formula & symmetry & system & functional & remark & result \\
\hline
a-InGaZnO (In:Ga:Zn = 2:3:1) & - & O atom (bonded to 1 In, 1 Ga and 1 Zn; to 2 In, 1 Ga and 1 Zn without the defect; 3.61 Å from the defect) at interstitial H (charge -1; as a hydroxyl; nearest metals In at 2.6 Å, Ga at 2.8 Å, In at 2.9 Å, Ga at 3.0 Å and In at 3.1 Å) & r²SCAN & not checked against measurements; a learned potential made the glass; metals trap two of the electrons, and in HSE06 such forms are almost never as stable as charge +1; includes a lasting rearrangement of the glass; without the cell's charged background, about 0.2 eV higher per unit of positive charge; with the core hole its sign may differ & O 1s binding energy shift in the initial-state approximation, relative to the O mean in the pristine film -0.61 eV; ΔE$_B$(O 1s, initial state) with respect to the same site in the defect-free cell 0.00 eV \\
R-3c α-Ga$_2$O$_3$ with 1.56% Ge_Ga (Ge concentration 6.5×10²⁰ cm⁻³) & - & regularly spaced neutral dopants, constrained to the pristine r2SCAN cell, no SO coupling & TASK on r2SCAN geometries & the same calculation in HSE06 missed its lab check & Drude effective mass of the dopant-free host with as many conduction electrons, modelled with rigid bands 0.388 m_e; unscreened intraband plasma energy ħω_p of the dopant-free host with the Fermi level rigidly shifted to the same electron density 1.52 eV \\
fluorinated bixbyite Y$_2$O$_3$(111) surface (3.1 bridging F/nm²) & - & surface Y atom (bonded to 5 O, and to 2 O of the adsorbate; 1.4 Å below the adsorbate-free surface's top heavy atom) beside reacted hexafluoroacetylacetone (enol) (split into C5HF6O2 (on Y) and H (on O)), surface coverage 0.52 nm⁻² & HSE06 ΔSCF on r2SCAN+rVV10 geometries & its lab check passed, but had no case like this; other products may be lower; less sure for a transition metal in a compound & ΔE$_B$(Y 3d5/2) relative to the substrate line 0.58 eV \\
gaseous Al(GeH3)Cl2 & - & name: dichloro(germyl)aluminium & binary-encounter-Bethe (BEB) theory on G0W0 levels//ωB97X-D3(BJ) & not checked against measurements & electron kinetic energy at the ionisation cross-section peak (E$_{peak}$) 62 eV \\
α-cristobalite SiO2(101) with 4.9 single silanols per nm² & - & Cl atom (in Cl3HSW; bonded to W; accepting 2 H bonds from O; one of 3 alike) of the adsorbed product of the step O-WCl4* + H2S → O-WCl3(SH)* + HCl (earlier: WCl5 binds at O-H and loses Cl as HCl), coverage 0.61 per nm² & PBEsol ΔSCF on r2SCAN+rVV10 geometries & not checked against measurements; the product may have lower forms & Cl 2p3/2 core-electron binding energy shift (ΔCEBE) relative to Cl bound to H in an isolated HCl molecule -2.21 eV \\
monoclinic HfO2 & P21/c & La on Hf's site next to Sn on Hf's site, charge 0, spin 1/2, about C1 symmetry, nucleus: Hf with 7 O at 2.03 to 2.21 Å, 2.18 Å from the atom with the most spin & HSE06 & the isotropic part lacks core polarization & principal component of A(¹⁷⁷Hf) with the smallest absolute value -9.55 MHz; intermediate-magnitude principal value of the ¹⁷⁷Hf hyperfine tensor -10.0 MHz; ¹⁷⁷Hf principal hyperfine coupling constant (largest in magnitude) -11.4 MHz \\
indium phosphide & - & C incorporated on the P sublattice complexed with Cd incorporated on the In sublattice, charge -1, spin 1/2, about C3v symmetry, nucleus: In with 4 P at 2.56 to 2.57 Å, 6.24 Å from the atom with the most spin, mean of 3 alike & r2SCAN on HSE06 geometries & rough, as it's sensitive to the k-mesh; the isotropic part lacks core polarization; in a test radical the isotropic part was over 25% off the all-electron value & indium-115 isotropic HFC constant 3.31 MHz; axial component of the ¹¹⁵In hyperfine tensor, (A∥ − a$_{iso}$)/2 2.72 MHz \\
an NbOI2-type monolayer of NbOClBr (Cl and Br on alternate bridges, with the metals paired across Cl) & - & in a form with no polar shift, on its own relaxed lattice & r2SCAN+rVV10 & not checked against measurements & total energy with respect to the polar structure 15.83 meV per 8-atom cell \\